First-principles data

We ran r²SCAN+D3(BJ)-ATM on Sr2HfSiO6 (space group Fm-3m, #225) and found that its lowest optical phonon at the zone centre (negative if imaginary) is 96.60 cm⁻¹, its mean electronic relative permittivity is 3.932, its long-wavelength refractive index (mean over directions) is 1.983 and its birefringence (extraordinary less ordinary index) is 0.000.